First-principles data

## clean monoclinic HfO2(001) surface, surface Hf atom (bonded to 6 O, and to F of the adsorbate; 1.1 Å below the adsorbate-free surface's top heavy atom; Hf-O 1.92 to 2.62 Å, Hf-adsorbate F 2.31 Å) beside reacted hexafluorobutadiene (split into C4F4 (on Hf and O) and 2 × F (on Hf)), coverage 0.95 per nm²
HSE06 ΔSCF on r²SCAN+rVV10 geometries results
remark: its lab check passed, but had no case like this; the surface is metastable, as it has a lower form; its calibration, in a metal, may not carry over; other products may be lower; less sure for a transition metal in a compound
BE(Hf 4f7/2) relative to E_vac of the surface prior to adsorption (single-line experimental calibration): 22.32 eV